formula; space group; method; result; measured
tetragonal O₅Ti₄; I4/m; r²SCAN; "calculated density 5.00 g/cm³; atomization energy per atom 6.61 eV per atom; DOS at EF 0.391 per eV per atom"; -
monoclinic Ag₂CO₃; -; r²SCAN; "calculated density 6.10 g/cm³; ΔE vs. competing phases -57 meV/atom; atomization energy per atom 4.50 eV per atom"; density = 6.08 g/cm³ (298 K)
monoclinic BaSSeSn; P2₁/c; r2SCAN+rVV10; "calculated density 5.10 g/cm³; ΔE vs. competing phases -3 meV/atom; atomization energy per atom 4.35 eV per atom"; -
monoclinic AsPSe₃; P2₁/c; r2SCAN+D4; "calculated density 4.18 g/cm³; ΔE vs. competing phases 45 meV/atom"; -
orthorhombic ordered WTe₀.₅Se₁.₅; Cmce; r2SCAN+rVV10; "calculated density 9.18 g/cm³; ΔE vs. competing phases 19 meV/atom; atomization energy per atom 5.01 eV per atom"; -
hexagonal Se₆Ta₃Zn; P6₃22; r²SCAN; "calculated density 8.72 g/cm³; ΔE vs. competing phases 22 meV/atom; atomization energy per atom 4.92 eV per atom; DOS at EF 0.31 per eV per atom"; -
orthorhombic HgMnO₆Te; Pna2₁; r²SCAN; "calculated density 7.71 g/cm³; ΔE vs. competing phases 72 meV/atom; atomization energy per atom 3.74 eV per atom"; -
hexagonal Co₂Fe₃Ge₃; P6₃/mcm; r²SCAN; "calculated density 8.49 g/cm³; ΔE vs. competing phases 183 meV/atom; atomization energy per atom 4.32 eV per atom; DOS at EF 0.58 per eV per atom"; -